Computed values

Crystal & Space group & Theory & Modulus of rigidity [GPa] & Young's modulus [GPa] & measured \\
\hline
Mg2ZnO3 & C2/c & r2SCAN+rVV10 & 113 & 281 & - \\
Cs4Mn15S21 & C2/m & r²SCAN & 24 & 63 & - \\
Ni7Ge3 & C2/m & r²SCAN & 56 & 154 & - \\
fluorite-type CoSi2 & Fm-3m & r²SCAN & 80 & 212 & Young's modulus 160 GPa \\